compound  system  theory  remark  reaction energy per molecule (from the uncoated surface and the gas, negative if favourable) [eV]
bare Ta(110)  ordered monolayer of the carboxylic acid C7H5F9O2 (R-COOH → RCOO* + ½ H2, R = 1H,1H,2H,2H-perfluorohexyl), 2.61 molecules per nm², 1 per cell  BEEF-vdW on rev-vdW-DF2 geometries  not checked against measurements; a carboxylate has bent over, and binds through its carbon too  -3.33